## monoclinic HfO<sub>2</sub> (P2<sub>1</sub>/c), As incorporated on the Hf sublattice (As<sub>Hf</sub>), net spin 0 μB at charge +1 and 1 μB at charge 0
hybrid DFT (HSE06) results
remark: one charge is never the lowest (negative U); such values missed their lab check
relaxation energy (charge +1, from the geometry of charge 0): 2.04 eV
Huang Rhys factor (charge +1, from the geometry of charge 0): 50
effective phonon energy (charge +1, along the +1/0 configuration coordinate): 37 meV
relaxation energy (charge 0, from the geometry of charge +1): 2.18 eV
Huang Rhys factor (charge 0, from the geometry of charge +1): 74
effective phonon energy (charge 0, along the +1/0 configuration coordinate): 27 meV